Calculated properties

crystal; case; functional; remark; ΔE_ads for the molecularly adsorbed state (negative = stable) [eV]
bare (110) face of tungsten; tricarbonyl(trimethylenemethane)ruthenium adsorbed, simulation cell cross-section 1.13 nm²; RPBE//r2SCAN+rVV10; "not checked against measurements; the adsorbed molecule has a nearly broken bond"; -2.80